Relaxed structures from a DFT study of these cases:
- a Ga vacancy with added H near the interface of pseudomorphic Al0.25Ga0.75N on GaN(0001)
- a Ga vacancy near the interface of pseudomorphic Al0.25Ga0.75N on GaN(0001)

They can include metastable forms and reference structures, such as a clean host or a free molecule. Learned potentials proposed many of the starting structures, and made any amorphous part.

A periodic cell (Al20Ga139HN160, charge +4), relaxed in r2SCAN:
320
Lattice="12.7344 0 0 0 11.0283 0 0 0 25.7721" pbc="T T T"
N 0.01 1.84 0.727
N 3.196 1.84 0.68
N 6.378 1.845 0.723
N 9.559 1.84 0.679
N 1.602 4.593 0.732
N 4.789 4.601 0.713
N 7.966 4.599 0.716
N 11.153 4.596 0.725
N 0.009 7.353 0.687
N 3.199 7.353 0.723
N 6.379 7.352 0.666
N 9.557 7.354 0.719
N 1.605 10.11 0.734
N 4.79 10.108 0.724
N 7.969 10.108 0.717
N 11.149 10.108 0.726
Ga 1.608 0.925 1.364
Ga 4.781 0.923 1.36
Ga 7.973 0.922 1.358
Ga 11.146 0.923 1.361
Ga 0.008 3.675 1.374
Ga 3.198 3.672 1.361
Ga 6.377 3.68 1.369
Ga 9.558 3.671 1.359
Ga 1.598 6.437 1.362
Ga 4.794 6.438 1.362
Ga 7.962 6.438 1.36
Ga 11.155 6.437 1.363
Ga 0.008 9.186 1.365
Ga 3.197 9.191 1.374
Ga 6.379 9.182 1.36
Ga 9.558 9.19 1.371
N 1.598 0.918 3.309
N 4.779 0.914 3.307
N 7.965 0.914 3.305
N 11.145 0.917 3.306
N 0.004 3.673 3.314
N 3.191 3.673 3.308
N 6.371 3.676 3.314
N 9.552 3.672 3.306
N 1.596 6.433 3.309
N 4.784 6.432 3.31
N 7.959 6.432 3.308
N 11.146 6.432 3.309
N 0.004 9.186 3.309
N 3.19 9.186 3.318
N 6.372 9.181 3.308
N 9.553 9.186 3.315
Ga 0.003 1.834 3.945
Ga 3.188 1.835 3.946
Ga 6.372 1.833 3.94
Ga 9.555 1.834 3.945
Ga 1.596 4.592 3.943
Ga 4.779 4.595 3.949
Ga 7.964 4.594 3.947
Ga 11.145 4.592 3.943
Ga 0.003 7.349 3.947
Ga 3.189 7.347 3.95
Ga 9.553 7.347 3.949
Ga 1.595 10.107 3.944
Ga 4.783 10.104 3.948
Ga 7.961 10.105 3.947
Ga 11.147 10.107 3.944
Ga 6.372 7.349 3.955
N 3.182 1.83 5.898
N 6.367 1.83 5.894
N 9.55 1.83 5.897
N 12.732 1.83 5.899
N 1.589 4.588 5.897
N 4.773 4.593 5.907
N 7.959 4.593 5.906
N 11.142 4.588 5.896
N 3.185 7.342 5.909
N 6.366 7.345 5.915
N 9.545 7.343 5.907
N 12.732 7.346 5.9
N 1.589 10.101 5.899
N 4.779 10.099 5.907
N 7.954 10.099 5.907
N 11.142 10.102 5.898
Ga 1.588 0.911 6.524
Ga 4.774 0.914 6.52
Ga 7.958 0.913 6.521
Ga 11.142 0.91 6.526
Ga 3.177 3.668 6.521
Ga 6.366 3.666 6.52
Ga 9.554 3.667 6.522
Ga 12.731 3.668 6.526
Ga 1.585 6.424 6.525
Ga 4.775 6.427 6.54
Ga 7.955 6.427 6.539
Ga 11.142 6.423 6.524
Ga 3.178 9.184 6.523
Ga 6.367 9.18 6.541
Ga 9.552 9.184 6.525
Ga 12.731 9.182 6.528
N 1.581 0.907 8.485
N 4.768 0.91 8.481
N 7.955 0.909 8.483
N 11.138 0.904 8.488
N 3.17 3.664 8.483
N 6.36 3.659 8.483
N 9.551 3.664 8.481
N 12.724 3.666 8.49
N 1.577 6.421 8.488
N 4.773 6.426 8.526
N 7.945 6.426 8.523
N 11.136 6.42 8.485
N 3.171 9.181 8.488
N 6.362 9.172 8.528
N 9.549 9.18 8.489
N 12.725 9.176 8.492
Ga 3.171 1.824 9.098
Ga 6.362 1.819 9.101
Ga 9.55 1.827 9.102
Ga 12.726 1.827 9.108
Ga 1.58 4.583 9.106
Ga 4.764 4.565 9.092
Ga 7.958 4.566 9.091
Ga 11.136 4.587 9.114
Ga 3.157 7.346 9.097
Ga 6.361 7.339 9.138
Ga 9.558 7.346 9.101
Ga 12.72 7.34 9.111
Ga 1.576 10.101 9.107
Ga 4.755 10.107 9.095
Ga 7.969 10.107 9.101
Ga 11.139 10.1 9.115
N 3.164 1.817 11.064
N 6.359 1.811 11.068
N 9.55 1.822 11.065
N 12.722 1.823 11.076
N 1.576 4.584 11.076
N 4.754 4.551 11.062
N 7.959 4.551 11.053
N 11.129 4.594 11.086
N 3.14 7.343 11.072
N 9.557 7.343 11.072
N 12.709 7.338 11.085
N 1.572 10.095 11.077
N 4.747 10.11 11.067
N 7.972 10.109 11.077
N 11.131 10.091 11.089
N 6.352 7.334 11.264
Ga 4.675 6.366 11.627
Ga 8.031 6.356 11.645
Ga 6.358 9.271 11.637
Ga 1.574 0.903 11.693
Ga 4.756 0.922 11.69
Ga 7.963 0.925 11.694
Ga 11.134 0.904 11.698
Ga 3.15 3.642 11.683
Ga 6.364 3.647 11.673
Ga 9.554 3.647 11.704
Ga 12.717 3.66 11.687
Ga 1.55 6.414 11.698
Ga 11.13 6.421 11.723
Ga 3.159 9.184 11.68
Ga 9.55 9.17 11.705
Ga 12.721 9.175 11.703
Al 6.349 7.328 13.545
N 6.357 3.649 13.619
N 7.922 6.399 13.648
N 3.17 9.173 13.65
N 1.607 0.915 13.668
N 4.732 0.917 13.668
N 7.986 0.925 13.67
N 11.103 0.913 13.67
N 3.155 3.615 13.658
N 9.545 3.623 13.661
N 12.715 3.665 13.65
N 1.524 6.437 13.683
N 4.755 6.411 13.668
N 11.111 6.452 13.73
N 9.532 9.149 13.692
N 12.721 9.136 13.679
N 6.358 9.167 13.665
Al 3.164 1.813 14.241
Ga 4.766 4.533 14.206
Ga 3.145 7.341 14.23
Ga 4.756 10.096 14.245
Ga 6.359 1.821 14.261
Al 9.553 1.83 14.258
Ga 12.721 1.823 14.264
Ga 1.57 4.574 14.261
Ga 7.943 4.555 14.327
Ga 11.119 4.575 14.276
Ga 9.461 7.316 14.304
Al 12.694 7.343 14.27
Ga 1.572 10.097 14.268
Ga 7.959 10.11 14.251
Ga 11.138 10.095 14.269
N 3.167 1.807 16.15
N 6.346 1.83 16.236
N 9.588 1.818 16.16
N 0.007 1.863 16.234
N 4.801 4.489 16.182
N 7.924 4.454 16.206
N 1.556 4.569 16.241
N 11.17 4.571 16.248
N 12.686 7.345 16.182
N 3.181 7.365 16.234
N 1.628 10.064 16.245
N 4.74 10.056 16.232
N 8.013 10.112 16.231
N 11.123 10.069 16.241
N 9.389 7.34 16.449
Ga 1.583 0.903 16.831
Ga 4.745 0.944 16.835
Ga 11.157 0.922 16.837
Ga 7.994 0.995 16.828
Ga 3.141 3.611 16.826
Al 6.413 3.654 16.794
Ga 9.521 3.683 16.8
Al 12.726 3.658 16.837
Ga 4.548 6.212 16.77
Ga 1.525 6.413 16.825
Al 3.175 9.174 16.837
Ga 11.154 6.376 16.895
Ga 0.003 9.178 16.853
Al 9.57 9.285 16.888
Ga 6.393 9.522 16.933
N 8.181 7.03 17.081
N 8.163 6.854 18.364
N 5.117 6.389 18.588
N 0.022 3.687 18.731
N 6.376 3.661 18.708
N 3.19 9.196 18.736
N 4.74 0.929 18.794
N 1.641 0.965 18.79
N 8.015 0.959 18.792
N 11.152 0.952 18.796
N 9.598 3.627 18.785
N 3.206 3.659 18.785
N 1.529 6.447 18.791
N 11.223 6.43 18.823
H 4.474 7.144 18.84
N 0.026 9.154 18.816
N 6.387 9.207 18.791
N 9.607 9.267 18.755
Al 6.54 7.421 19.31
Al 3.194 1.849 19.42
Ga 6.367 1.801 19.418
Al 9.601 1.817 19.414
Ga 0.021 1.868 19.426
Ga 4.811 4.533 19.425
Ga 1.596 4.579 19.435
Ga 11.18 4.576 19.444
Al 12.71 7.361 19.436
Ga 9.73 7.452 19.426
Ga 1.573 10.183 19.432
Ga 11.196 10.156 19.447
Ga 7.987 4.297 19.459
Ga 4.758 10.126 19.461
Ga 8.026 10.161 19.455
Ga 2.755 7.587 19.612
N 6.428 7.349 21.175
N 3.206 1.85 21.296
N 9.571 1.844 21.292
N 4.826 4.599 21.34
N 7.947 4.586 21.33
N 0.03 7.361 21.308
N 9.575 7.401 21.337
N 0.021 1.883 21.37
N 6.384 1.886 21.357
N 1.578 4.583 21.372
N 11.198 4.581 21.378
N 3.186 7.41 21.41
N 1.65 10.101 21.37
N 4.765 10.092 21.38
N 8.015 10.104 21.373
N 11.139 10.101 21.38
Ga 1.617 0.941 22.006
Ga 4.786 0.939 22.005
Ga 7.987 0.941 22.004
Ga 11.16 0.933 22.006
Al 0.02 3.674 22.004
Ga 3.196 3.674 22
Al 6.373 3.68 21.991
Ga 9.593 3.662 22.006
Ga 7.987 6.447 21.972
Ga 11.175 6.436 22.006
Ga 4.83 6.45 21.955
Ga 0.023 9.194 22.015
Al 3.204 9.233 22.04
Ga 6.399 9.185 21.978
Al 9.579 9.208 21.998
Ga 1.574 6.413 22.052
N 1.644 0.946 23.94
N 4.759 0.944 23.936
N 8.007 0.945 23.935
N 11.122 0.946 23.94
N 3.204 3.644 23.932
N 9.562 3.642 23.932
N 0.017 3.681 23.878
N 6.383 3.685 23.858
N 4.833 6.468 23.892
N 7.94 6.457 23.901
N 11.192 6.46 23.935
N 6.385 9.146 23.912
N 0.019 9.155 23.945
N 3.2 9.201 23.895
N 9.567 9.192 23.868
N 1.572 6.455 23.963
Ga 4.797 4.605 24.549
Ga 0.014 1.847 24.565
Al 3.201 1.843 24.568
Al 9.565 1.841 24.569
Ga 6.383 1.85 24.56
Ga 1.603 4.588 24.574
Ga 7.969 4.599 24.554
Ga 11.163 4.597 24.563
Al 0.011 7.361 24.579
Ga 3.206 7.363 24.561
Al 6.386 7.356 24.554
Ga 9.565 7.363 24.557
Ga 1.608 10.118 24.575
Ga 4.795 10.112 24.563
Ga 7.979 10.109 24.553
Ga 11.152 10.112 24.563

A periodic cell (Al20Ga139HN160, charge +4), relaxed in r2SCAN:
320
Lattice="12.7344 0 0 0 11.0283 0 0 0 25.7721" pbc="T T T"
N 0.012 1.837 0.725
N 3.197 1.837 0.68
N 6.379 1.839 0.728
N 9.561 1.835 0.685
N 1.603 4.593 0.725
N 4.79 4.596 0.719
N 7.968 4.595 0.719
N 11.156 4.593 0.727
N 0.012 7.349 0.676
N 6.381 7.35 0.669
N 3.2 7.351 0.719
N 9.56 7.35 0.718
N 1.607 10.106 0.725
N 4.789 10.104 0.719
N 7.97 10.104 0.717
N 11.151 10.105 0.723
Ga 1.608 0.92 1.36
Ga 4.78 0.918 1.36
Ga 7.975 0.917 1.362
Ga 11.15 0.918 1.361
Ga 0.012 3.673 1.371
Ga 3.196 3.669 1.36
Ga 6.378 3.677 1.373
Ga 9.561 3.669 1.36
Ga 1.599 6.435 1.358
Ga 4.794 6.436 1.36
Ga 7.964 6.436 1.362
Ga 11.159 6.436 1.359
Ga 0.011 9.181 1.357
Ga 3.196 9.187 1.37
Ga 6.379 9.179 1.36
Ga 9.561 9.187 1.37
N 1.598 0.916 3.305
N 4.778 0.913 3.306
N 7.964 0.912 3.307
N 11.145 0.915 3.305
N 0.004 3.672 3.312
N 3.19 3.671 3.306
N 6.371 3.674 3.315
N 9.552 3.671 3.306
N 1.596 6.431 3.305
N 4.784 6.431 3.308
N 7.959 6.431 3.308
N 11.146 6.432 3.306
N 0.004 9.184 3.303
N 3.19 9.185 3.315
N 6.372 9.181 3.307
N 9.553 9.185 3.314
Ga 0.003 1.833 3.942
Ga 3.187 1.833 3.943
Ga 6.371 1.832 3.94
Ga 9.555 1.833 3.944
Ga 1.596 4.592 3.941
Ga 4.778 4.594 3.946
Ga 7.964 4.593 3.947
Ga 11.146 4.592 3.94
Ga 0.003 7.349 3.943
Ga 3.188 7.346 3.946
Ga 9.553 7.346 3.947
Ga 1.594 10.105 3.94
Ga 4.782 10.103 3.946
Ga 7.96 10.103 3.947
Ga 11.147 10.105 3.941
Ga 6.371 7.348 3.953
N 3.18 1.831 5.896
N 6.365 1.831 5.893
N 9.549 1.831 5.897
N 12.73 1.831 5.896
N 1.587 4.589 5.894
N 4.771 4.594 5.905
N 7.957 4.593 5.905
N 11.14 4.589 5.893
N 3.182 7.343 5.905
N 6.364 7.346 5.913
N 9.543 7.344 5.905
N 12.73 7.347 5.896
N 1.586 10.102 5.895
N 4.777 10.1 5.905
N 7.952 10.1 5.905
N 11.14 10.102 5.895
Ga 1.585 0.912 6.521
Ga 4.771 0.915 6.518
Ga 7.956 0.914 6.52
Ga 11.14 0.911 6.523
Ga 3.175 3.669 6.518
Ga 6.363 3.667 6.518
Ga 9.552 3.669 6.52
Ga 12.729 3.669 6.523
Ga 1.583 6.425 6.521
Ga 4.772 6.429 6.537
Ga 7.953 6.428 6.537
Ga 11.14 6.425 6.521
Ga 3.176 9.185 6.519
Ga 6.364 9.181 6.538
Ga 9.55 9.185 6.522
Ga 12.729 9.183 6.525
N 1.578 0.91 8.481
N 4.764 0.914 8.48
N 7.951 0.913 8.482
N 11.135 0.907 8.484
N 3.166 3.667 8.479
N 6.356 3.662 8.481
N 9.547 3.667 8.48
N 12.721 3.668 8.487
N 1.572 6.423 8.483
N 4.769 6.429 8.521
N 7.942 6.428 8.52
N 11.132 6.423 8.481
N 3.167 9.185 8.484
N 6.359 9.175 8.524
N 9.545 9.183 8.486
N 12.721 9.179 8.488
Ga 3.167 1.828 9.095
Ga 6.357 1.824 9.1
Ga 9.547 1.829 9.098
Ga 12.722 1.83 9.105
Ga 1.576 4.587 9.103
Ga 4.759 4.569 9.088
Ga 7.953 4.569 9.09
Ga 11.133 4.591 9.11
Ga 3.152 7.349 9.091
Ga 6.356 7.343 9.134
Ga 9.554 7.349 9.097
Ga 12.716 7.343 9.108
Ga 1.572 10.104 9.103
Ga 4.751 10.11 9.09
Ga 7.965 10.11 9.098
Ga 11.135 10.102 9.112
N 3.158 1.824 11.061
N 6.353 1.819 11.07
N 9.546 1.826 11.062
N 12.716 1.828 11.072
N 1.571 4.589 11.073
N 4.748 4.558 11.058
N 7.951 4.555 11.055
N 11.125 4.599 11.081
N 3.131 7.349 11.062
N 9.551 7.349 11.068
N 12.702 7.343 11.081
N 1.566 10.101 11.071
N 4.741 10.115 11.062
N 7.967 10.115 11.074
N 11.126 10.096 11.085
N 6.346 7.34 11.25
Ga 4.668 6.375 11.62
Ga 8.023 6.365 11.637
Ga 6.352 9.274 11.631
Ga 1.568 0.908 11.689
Ga 4.748 0.926 11.683
Ga 7.959 0.93 11.688
Ga 11.13 0.908 11.694
Ga 3.145 3.65 11.682
Ga 6.352 3.656 11.675
Ga 9.552 3.652 11.696
Ga 12.712 3.666 11.685
Ga 1.544 6.42 11.695
Ga 11.124 6.427 11.72
Ga 3.151 9.187 11.674
Ga 9.545 9.175 11.701
Ga 12.716 9.178 11.699
Al 6.339 7.334 13.549
N 6.339 3.663 13.63
N 12.708 3.671 13.648
N 4.742 6.427 13.644
N 7.915 6.409 13.64
N 3.162 9.18 13.64
N 1.601 0.923 13.662
N 4.723 0.922 13.663
N 7.979 0.932 13.669
N 11.098 0.917 13.667
N 3.151 3.626 13.658
N 9.544 3.626 13.652
N 1.515 6.442 13.676
N 11.101 6.458 13.728
N 12.715 9.14 13.674
N 6.353 9.173 13.66
N 9.526 9.156 13.689
Al 3.156 1.823 14.236
Ga 6.349 1.823 14.238
Ga 4.746 4.571 14.213
Ga 3.136 7.347 14.233
Ga 4.746 10.098 14.235
Ga 7.952 10.114 14.246
Al 9.551 1.835 14.253
Ga 12.717 1.829 14.262
Ga 1.562 4.583 14.26
Ga 7.948 4.564 14.303
Ga 11.115 4.582 14.275
Ga 9.453 7.324 14.303
Al 12.686 7.347 14.269
Ga 1.565 10.103 14.264
Ga 11.135 10.099 14.266
N 3.162 1.816 16.148
N 6.333 1.828 16.235
N 9.585 1.821 16.16
N 0.003 1.866 16.232
N 4.781 4.545 16.196
N 7.923 4.451 16.179
N 1.548 4.571 16.236
N 11.161 4.575 16.25
N 12.668 7.347 16.178
N 3.149 7.383 16.213
N 1.618 10.075 16.234
N 4.734 10.063 16.218
N 8.005 10.123 16.231
N 11.117 10.073 16.235
N 9.363 7.356 16.456
Al 6.393 3.649 16.673
Ga 1.577 0.903 16.838
Ga 4.73 0.939 16.813
Ga 11.158 0.92 16.833
Ga 7.99 0.997 16.807
Ga 3.134 3.621 16.825
Ga 9.514 3.687 16.791
Al 12.722 3.661 16.834
Ga 1.507 6.418 16.836
Al 3.163 9.183 16.835
Ga 4.462 6.245 16.902
Ga 11.141 6.382 16.904
Ga 0 9.178 16.851
Al 9.565 9.289 16.88
Ga 6.383 9.515 16.923
N 8.131 7.093 17.08
H 6.592 4.971 18.21
N 8.076 6.9 18.348
N 6.426 4.028 18.613
N 0.029 3.678 18.728
N 4.825 6.483 18.745
N 3.189 9.202 18.72
N 9.607 9.259 18.748
N 1.649 0.944 18.794
N 11.16 0.936 18.793
N 4.742 0.952 18.782
N 8.02 0.965 18.786
N 3.209 3.648 18.787
N 9.626 3.607 18.783
N 11.239 6.439 18.831
N 1.591 6.454 18.79
N 0.028 9.15 18.805
N 6.371 9.231 18.789
Al 6.348 7.436 19.32
Al 9.63 1.802 19.419
Ga 0.036 1.854 19.423
Al 3.18 1.854 19.424
Ga 1.596 4.596 19.422
Ga 11.209 4.582 19.445
Al 0.053 7.362 19.433
Ga 3.166 7.398 19.43
Ga 9.714 7.437 19.417
Ga 1.603 10.124 19.425
Ga 4.721 10.111 19.443
Ga 11.211 10.137 19.442
Ga 6.373 1.582 19.492
Ga 4.729 4.62 19.466
Ga 8.031 10.117 19.453
Ga 8.081 4.243 19.565
N 6.42 7.346 21.189
N 3.206 1.846 21.297
N 9.578 1.842 21.294
N 0.032 7.356 21.305
N 9.574 7.394 21.331
N 0.025 1.881 21.368
N 6.39 1.891 21.352
N 1.585 4.581 21.363
N 4.828 4.585 21.367
N 7.959 4.568 21.385
N 11.203 4.576 21.379
N 3.218 7.396 21.357
N 1.65 10.095 21.366
N 4.765 10.097 21.366
N 8.015 10.104 21.37
N 11.14 10.094 21.377
Ga 1.616 0.924 22
Ga 4.761 0.925 22.018
Ga 8.014 0.931 22.02
Ga 11.174 0.923 22.006
Al 0.033 3.675 22.001
Ga 3.189 3.669 22.009
Al 6.366 3.683 22.013
Ga 9.623 3.652 22.041
Ga 1.611 6.437 22.002
Ga 11.188 6.437 21.998
Ga 4.817 6.455 21.978
Ga 7.983 6.461 21.974
Ga 0.031 9.184 22.005
Al 3.198 9.195 22
Ga 6.393 9.182 21.979
Al 9.584 9.2 21.994
N 1.647 0.94 23.936
N 4.762 0.94 23.938
N 8.01 0.941 23.94
N 11.125 0.94 23.939
N 3.204 3.638 23.937
N 0.021 3.678 23.876
N 6.385 3.674 23.87
N 1.581 6.454 23.935
N 4.839 6.458 23.91
N 7.942 6.452 23.903
N 11.194 6.455 23.93
N 6.386 9.142 23.91
N 0.02 9.152 23.939
N 3.203 9.191 23.871
N 9.568 9.187 23.865
N 9.571 3.634 23.953
Ga 0.02 1.844 24.562
Al 3.198 1.839 24.57
Ga 6.384 1.843 24.571
Al 9.572 1.833 24.579
Ga 1.605 4.595 24.564
Ga 4.795 4.599 24.558
Ga 7.972 4.596 24.559
Ga 11.174 4.597 24.567
Al 0.021 7.354 24.564
Ga 3.205 7.359 24.555
Al 6.388 7.351 24.558
Ga 9.57 7.357 24.555
Ga 1.615 10.108 24.561
Ga 4.79 10.1 24.557
Ga 7.981 10.099 24.555
Ga 11.158 10.105 24.559

A periodic cell (Al20Ga139HN160, charge +3, net moment 1 μB), relaxed in r2SCAN:
320
Lattice="12.7344 0 0 0 11.0283 0 0 0 25.7721" pbc="T T T"
N 0.013 1.845 0.72
N 3.198 1.845 0.674
N 9.562 1.847 0.671
N 6.38 1.85 0.716
N 1.604 4.6 0.72
N 4.793 4.603 0.71
N 7.969 4.603 0.714
N 11.155 4.6 0.716
N 0.013 7.357 0.675
N 3.201 7.359 0.717
N 6.382 7.358 0.669
N 9.562 7.359 0.717
N 1.608 10.114 0.722
N 4.789 10.113 0.716
N 7.971 10.114 0.716
N 11.152 10.115 0.721
Ga 1.609 0.928 1.348
Ga 4.783 0.927 1.346
Ga 7.976 0.928 1.345
Ga 11.148 0.929 1.347
Ga 3.198 3.676 1.346
Ga 9.561 3.677 1.348
Ga 1.601 6.442 1.348
Ga 4.795 6.442 1.349
Ga 11.159 6.441 1.347
Ga 0.012 9.19 1.348
Ga 6.38 9.189 1.349
Ga 0.011 3.682 1.357
Ga 6.379 3.685 1.359
Ga 7.966 6.443 1.35
Ga 3.198 9.195 1.36
Ga 9.561 9.196 1.36
N 1.599 0.92 3.3
N 4.78 0.918 3.3
N 7.966 0.918 3.3
N 11.145 0.921 3.299
N 0.005 3.677 3.305
N 3.191 3.676 3.3
N 6.373 3.679 3.31
N 9.554 3.675 3.301
N 1.597 6.436 3.301
N 4.785 6.435 3.304
N 7.961 6.435 3.304
N 11.148 6.435 3.301
N 0.005 9.188 3.3
N 3.191 9.189 3.311
N 6.373 9.186 3.303
N 9.554 9.189 3.31
Ga 0.004 1.837 3.933
Ga 3.188 1.837 3.934
Ga 6.372 1.836 3.93
Ga 9.556 1.837 3.936
Ga 1.597 4.595 3.931
Ga 4.779 4.597 3.938
Ga 7.965 4.597 3.938
Ga 11.147 4.595 3.932
Ga 3.19 7.35 3.938
Ga 0.004 7.353 3.935
Ga 6.372 7.352 3.944
Ga 9.555 7.35 3.938
Ga 1.595 10.109 3.932
Ga 4.783 10.108 3.937
Ga 7.962 10.108 3.937
Ga 11.149 10.11 3.932
N 3.181 1.831 5.89
N 6.366 1.831 5.889
N 9.55 1.832 5.893
N 12.732 1.832 5.891
N 1.588 4.589 5.89
N 4.773 4.594 5.901
N 7.959 4.594 5.902
N 11.141 4.59 5.891
N 3.184 7.343 5.902
N 6.365 7.346 5.909
N 9.545 7.344 5.902
N 12.731 7.347 5.893
N 1.588 10.103 5.891
N 4.778 10.1 5.901
N 7.954 10.101 5.901
N 11.142 10.103 5.891
Ga 1.587 0.912 6.516
Ga 4.772 0.915 6.512
Ga 7.957 0.914 6.514
Ga 11.142 0.911 6.518
Ga 3.176 3.669 6.513
Ga 6.365 3.667 6.513
Ga 9.553 3.669 6.516
Ga 12.731 3.669 6.518
Ga 1.584 6.425 6.516
Ga 4.774 6.429 6.531
Ga 7.955 6.428 6.533
Ga 11.142 6.425 6.517
Ga 3.177 9.185 6.515
Ga 6.366 9.181 6.533
Ga 9.552 9.185 6.517
Ga 12.73 9.183 6.521
N 1.58 0.907 8.479
N 4.765 0.91 8.475
N 7.953 0.908 8.478
N 11.137 0.903 8.482
N 3.167 3.663 8.475
N 6.358 3.659 8.48
N 9.549 3.664 8.48
N 12.723 3.665 8.485
N 1.574 6.42 8.481
N 4.77 6.427 8.518
N 7.943 6.425 8.52
N 11.133 6.42 8.48
N 3.168 9.181 8.481
N 6.361 9.171 8.521
N 9.547 9.179 8.484
N 12.723 9.176 8.486
Ga 3.168 1.824 9.095
Ga 6.359 1.817 9.096
Ga 9.549 1.823 9.096
Ga 12.724 1.826 9.104
Ga 1.578 4.583 9.104
Ga 4.759 4.566 9.085
Ga 7.954 4.566 9.091
Ga 11.135 4.588 9.109
Ga 3.154 7.346 9.092
Ga 6.357 7.339 9.134
Ga 9.556 7.345 9.098
Ga 12.719 7.34 9.11
Ga 1.574 10.101 9.104
Ga 4.753 10.106 9.09
Ga 7.967 10.105 9.098
Ga 11.137 10.097 9.113
N 3.161 1.817 11.06
N 6.354 1.807 11.064
N 9.548 1.816 11.06
N 12.718 1.821 11.072
N 7.953 4.549 11.061
N 1.574 4.583 11.073
N 4.747 4.551 11.053
N 11.128 4.593 11.082
N 3.135 7.342 11.062
N 9.552 7.341 11.07
N 12.704 7.336 11.082
N 1.568 10.093 11.072
N 4.744 10.106 11.06
N 7.97 10.105 11.073
N 11.127 10.087 11.086
N 6.35 7.331 11.253
Ga 4.668 6.366 11.628
Ga 8.025 6.362 11.642
Ga 6.354 9.268 11.638
Ga 1.571 0.901 11.696
Ga 4.749 0.916 11.69
Ga 7.959 0.919 11.692
Ga 11.134 0.897 11.699
Ga 3.147 3.643 11.69
Ga 6.346 3.642 11.665
Ga 9.558 3.64 11.689
Ga 12.716 3.658 11.689
Ga 1.547 6.415 11.702
Ga 11.126 6.422 11.729
Ga 3.155 9.18 11.683
Ga 9.546 9.167 11.713
Ga 12.718 9.172 11.708
N 6.335 3.642 13.619
N 12.71 3.661 13.647
N 4.746 6.414 13.646
Al 6.338 7.326 13.557
N 3.167 9.17 13.644
N 1.604 0.915 13.665
N 4.725 0.91 13.663
N 7.979 0.92 13.665
N 11.101 0.905 13.668
N 3.158 3.619 13.662
N 9.545 3.61 13.654
N 1.518 6.436 13.678
N 7.915 6.391 13.665
N 11.102 6.451 13.73
N 9.525 9.14 13.695
N 12.716 9.133 13.679
N 6.357 9.163 13.657
Al 3.161 1.814 14.249
Ga 7.938 4.526 14.225
Ga 4.752 4.56 14.238
Ga 6.347 1.807 14.258
Al 9.551 1.812 14.254
Ga 12.719 1.819 14.273
Ga 1.566 4.576 14.27
Ga 11.123 4.577 14.281
Ga 3.141 7.339 14.251
Al 12.689 7.341 14.282
Ga 1.57 10.094 14.277
Ga 4.752 10.088 14.256
Ga 7.954 10.104 14.266
Ga 11.132 10.086 14.286
Ga 9.458 7.315 14.35
N 3.172 1.811 16.151
N 6.348 1.841 16.227
N 9.568 1.818 16.152
N 12.733 1.861 16.236
N 7.915 4.409 16.169
N 1.551 4.569 16.236
N 4.795 4.551 16.209
N 11.166 4.573 16.245
N 12.667 7.343 16.184
N 3.16 7.376 16.223
N 1.623 10.069 16.241
N 4.753 10.051 16.227
N 8.005 10.114 16.232
N 11.104 10.066 16.248
H 7.888 5.394 16.462
N 9.369 7.347 16.493
Ga 1.583 0.901 16.85
Ga 4.746 0.932 16.847
Ga 7.983 0.974 16.846
Ga 3.135 3.616 16.843
Al 6.337 3.626 16.828
Ga 9.582 3.633 16.832
Al 12.73 3.659 16.845
Ga 11.15 0.91 16.851
Ga 4.479 6.247 16.938
Ga 1.51 6.419 16.852
Ga 11.124 6.39 16.922
Al 3.175 9.181 16.854
Al 9.549 9.25 16.908
Ga 12.73 9.178 16.866
Ga 6.401 9.474 16.951
N 8.09 7.03 17.144
N 8.079 6.674 18.521
N 0.024 3.688 18.73
N 6.389 3.703 18.705
N 3.205 9.202 18.732
N 1.644 0.948 18.798
N 4.758 0.955 18.794
N 8.011 0.964 18.794
N 11.135 0.963 18.801
N 3.207 3.652 18.789
N 9.585 3.654 18.779
N 1.596 6.463 18.797
N 4.854 6.468 18.765
N 11.233 6.458 18.841
N 0.023 9.164 18.813
N 6.385 9.206 18.807
N 9.591 9.257 18.769
Ga 7.998 4.568 19.35
Al 6.405 7.403 19.341
Al 3.194 1.85 19.42
Ga 0.025 1.861 19.424
Ga 6.386 1.854 19.422
Al 9.58 1.851 19.419
Ga 1.604 4.6 19.426
Ga 4.806 4.578 19.433
Ga 11.186 4.596 19.439
Al 0.048 7.371 19.439
Ga 3.192 7.393 19.439
Ga 9.675 7.437 19.441
Ga 1.613 10.124 19.428
Ga 4.755 10.139 19.448
Ga 11.187 10.151 19.445
Ga 8.015 10.153 19.462
N 6.415 7.361 21.217
N 3.207 1.853 21.295
N 9.57 1.858 21.294
N 7.951 4.623 21.29
N 0.035 7.369 21.311
N 0.024 1.891 21.369
N 6.39 1.899 21.358
N 1.584 4.59 21.367
N 4.83 4.595 21.355
N 11.201 4.589 21.373
N 3.219 7.404 21.365
N 9.582 7.412 21.36
N 1.652 10.104 21.37
N 4.767 10.105 21.373
N 8.015 10.113 21.382
N 11.139 10.112 21.382
Ga 1.621 0.937 21.992
Ga 4.79 0.945 21.994
Ga 11.16 0.946 21.996
Ga 7.987 0.95 21.997
Al 0.026 3.686 21.992
Ga 3.202 3.68 21.99
Al 6.394 3.701 21.965
Ga 9.574 3.69 21.974
Ga 1.614 6.446 21.997
Ga 11.185 6.449 21.994
Ga 4.822 6.456 21.97
Ga 7.984 6.462 21.973
Ga 0.028 9.2 22.001
Al 3.205 9.206 21.995
Ga 6.393 9.191 21.977
Al 9.581 9.215 21.997
N 6.394 3.694 23.847
N 1.647 0.95 23.934
N 4.762 0.952 23.932
N 8.01 0.952 23.933
N 11.124 0.955 23.936
N 3.207 3.648 23.93
N 0.02 3.688 23.872
N 9.562 3.652 23.917
N 1.581 6.464 23.936
N 4.839 6.468 23.912
N 7.944 6.467 23.911
N 11.197 6.466 23.932
N 0.02 9.163 23.941
N 3.204 9.2 23.872
N 6.387 9.154 23.917
N 9.57 9.202 23.872
Ga 0.019 1.854 24.55
Ga 6.386 1.86 24.544
Ga 4.803 4.606 24.537
Ga 7.973 4.608 24.544
Ga 11.164 4.603 24.544
Ga 3.208 7.367 24.546
Ga 9.57 7.369 24.547
Ga 4.792 10.116 24.545
Ga 7.98 10.117 24.545
Al 3.203 1.849 24.555
Al 9.567 1.853 24.553
Ga 1.608 4.603 24.55
Al 0.021 7.363 24.557
Al 6.389 7.362 24.551
Ga 1.616 10.118 24.552
Ga 11.158 10.12 24.551
